## Mn$_{3}$PtN (R$\bar{3}$m), under biaxial strain of +3% in the (10$\bar{1}$0) plane
DFT (PBEsol) results
strain normal to the (10-10) plane: -3.576 %

## HfTiC (R3m), under biaxial strain of +0.5% in the (10$\bar{1}$0) plane
DFT (PBEsol) results
strain normal to the (10-10) plane: -0.270 %

## Hg$_{4}$ZnS$_{5}$ (R3m), under biaxial strain of -0.8% in the (10$\bar{1}$0) plane
DFT (PBE) results
strain normal to the (10-10) plane: 0.882 %

## Zr$_{4}$C$_{3}$N (R$\bar{3}$m), under biaxial strain of +1.6% in the (10$\bar{1}$0) plane
DFT (PBE) results
strain normal to the (10-10) plane: -0.790 %

## Li$_{4}$Au$_{2}$GaPb (R3m), under biaxial strain of -1% in the (10$\bar{1}$0) plane
DFT (PBE) results
strain normal to the (10-10) plane: 1.007 %

## Y6ScInN8 (R-3m), -1% biaxial strain in the (10-10) plane
DFT (PBEsol) results
strain normal to the (10-10) plane: 0.571 %

## zinc germanium nitride (R$\bar{3}$m), under biaxial strain of +1% in the (10$\bar{1}$0) plane
DFT (PBEsol) results
strain normal to the (10-10) plane: -0.549 %

## CoPd (R$\bar{3}$m), under biaxial strain of +1.5% in the (10$\bar{1}$0) plane
DFT (PBEsol) results
strain normal to the (10-10) plane: -1.214 %

## PbSn (R$\bar{3}$m), under biaxial strain of +1.5% in the (10$\bar{1}$0) plane
DFT (PBE) results
strain normal to the (10-10) plane: -2.350 %

## Sn$_{2}$SSe (R$\bar{3}$m), under biaxial strain of -3% in the (10$\bar{1}$0) plane
DFT (PBE) results
strain normal to the (10-10) plane: 2.856 %

## Ga$_{2}$Al$_{3}$As$_{5}$ (R3m), under biaxial strain of -1.5% in the (10$\bar{1}$0) plane
DFT (PBE) results
strain normal to the (10-10) plane: 0.919 %

## CuPt-ordered In$_{2}$PAs, under biaxial strain of -1.5% in the (10$\bar{1}$0) plane
DFT (r2SCAN) results
strain normal to the (10-10) plane: 1.141 %

## Ti$_{2}$CSi (R$\bar{3}$m), under biaxial strain of +1.5% in the (10$\bar{1}$0) plane
DFT (PBEsol) results
strain normal to the (10-10) plane: -0.976 %

## GeSiCSn (R3m), under biaxial strain of -1.2% in the (10$\bar{1}$0) plane
DFT (PBE) results
strain normal to the (10-10) plane: 1.123 %

## Hf$_{3}$ZrN$_{4}$ (R$\bar{3}$m), under biaxial strain of +1% in the (10$\bar{1}$0) plane
DFT (PBE) results
strain normal to the (10-10) plane: -0.737 %

## ZrTi$_{4}$N$_{5}$ (R$\bar{3}$m), under biaxial strain of +0.8% in the (10$\bar{1}$0) plane
DFT (PBE) results
strain normal to the (10-10) plane: -0.518 %

## MgCdZn$_{3}$O$_{5}$ (R3m), under biaxial strain of -3% in the (10$\bar{1}$0) plane
DFT (PBE) results
strain normal to the (10-10) plane: 3.328 %

## trigonal dititanium carbide (R$\bar{3}$m), under biaxial strain of -1.5% in the (10$\bar{1}$0) plane
DFT (PBEsol) results
strain normal to the (10-10) plane: 0.868 %

## manganese sulfide (R$\bar{3}$m), under biaxial strain of -1.5% in the (10$\bar{1}$0) plane
DFT (PBEsol) results
strain normal to the (10-10) plane: 1.164 %

## YZnPO (R$\bar{3}$m), under biaxial strain of -0.8% in the (10$\bar{1}$0) plane
DFT (PBEsol) results
strain normal to the (10-10) plane: 0.547 %

## Hf$_{3}$Zr$_{2}$O$_{10}$ (R$\bar{3}$m), under biaxial strain of +1.5% in the (10$\bar{1}$0) plane
DFT (PBEsol) results
strain normal to the (10-10) plane: -1.575 %

## K$_{4}$AlTaCl$_{12}$ (R$\bar{3}$m), under biaxial strain of +0.8% in the (10$\bar{1}$0) plane
DFT (PBEsol) results
strain normal to the (10-10) plane: -0.455 %

## CoNiSi$_{4}$ (R$\bar{3}$m), under biaxial strain of +1% in the (10$\bar{1}$0) plane
DFT (PBE) results
strain normal to the (10-10) plane: -0.793 %

## La$_{2}$Au$_{4}$GaSb (R$\bar{3}$m), under biaxial strain of -2.4% in the (10$\bar{1}$0) plane
DFT (PBEsol) results
strain normal to the (10-10) plane: 4.920 %